Computed values

At the WC level, the (100) surface of Ag2S3 (Fdd2) (9.0 Å film) shows an EA of 4.72 eV.

According to r2SCAN+D3(BJ), a (100)-oriented AgBiF₂S surface (Cmcm, no. 63) (7.6 Å thick layer) has an EA of 3.33 eV.

According to vdW-DF, the (110) surface of HgF2 (Fm-3m) (21.5 Å film) has an EA of 6.10 eV.

According to r²SCAN, a (100)-oriented CdHg₄S₂Se₃ surface (Imm2, no. 44) (6.4 Å thick layer) has an EA of 4.54 eV.

At the MS0 level, a sheet of MgSn4ZnO6 (Cm) (1 layer) (remark: doubtful) shows an EA of 2.64 eV.

According to HSE06, a (10-11)-oriented Ag₂CaLi₂P₂ surface (R-3m, no. 166) (10.9 Å thick layer) has an EA of 2.89 eV.

At the LDA level, a sheet of Pt₃S₂Se₄ shows an EA of 4.67 eV.

According to HLE17, a (001)-oriented N₃TaZr surface (Pnma, no. 62) (12.0 Å thick layer) has an EA of 5.62 eV.